Calculated properties

MgAl6C3O4 [#146] by r2SCAN meta-GGA → formation energy -1.64 eV/atom
NiPt2Zn3Sb3 [#156] by DFT (PBE) → formation energy -0.34 eV/atom
orthorhombic KMgCl3 by r2SCAN+rVV10 → density 2.27 g/cm³, energy above competing phases 23 meV/atom, cohesive energy 3.60 eV/atom [observed: density 2.34 g/cm³ (orthorhombic perovskite, single crystal, direct density measurement)]
Th2ZnP2O2 [#115] by r2SCAN+rVV10 → magnetic moment 0.00 μB/atom